DFT results

Task: estimate the r²SCAN+D3(BJ)-ATM result for CsRbAu2Te2Se4 (#5).
Answer: formation enthalpy -0.55 eV per atom

Q: What does r²SCAN give for MgTiZr2C (#123) (keeping the MgScZr2C lattice)?
A: The resistivity ρ at 300 K is 40.7 uOhm cm.

Q: What does GGA-PBEsol give for SnZrI6 (#148)?
A: The calculated E_gap is 0.93 eV.

Q: What does r²SCAN give for Sc2In2AlN5 (#166)?
A: The effective mass of electrons is 0.48 m0.

Q: What does HSE give for V2Sn (#139)?
A: The density of states within about 0.2 eV of the Fermi energy is 0.452 states/eV per atom and the average electron speed at the Fermi level is 4.490 10⁵ m/s.

Q: What does r²SCAN give for Al4N3As (#25) (keeping the Ga4N3As lattice)?
A: The density of states within about 0.2 eV of the Fermi energy is 0.086 states/eV per atom.

Q: What does r²SCAN give for ZnAl3 (#65)?
A: The V/N is 15.6 Å^3/atom.

Q: What does ωB97X give for KCoTe2 (#160)?
A: The V/N is 26.4 Å^3/atom.

Task: estimate the HSE result for Sc3CoAl3Si2 (#189).
Answer: bulk modulus K 116 GPa

Q: What does r²SCAN give for In2ZnHfN4 (Pm)?
A: The effective mass of electrons is 0.19 m0.

Task: estimate the MACE-MPA-0 (machine-learned potential) result for Li7O2Cl3 (#139).
Answer: formation enthalpy -1.90 eV per atom

Q: What does HSE give for Li2AlGaSe4 (#82)?
A: The calculated E_gap is 3.58 eV.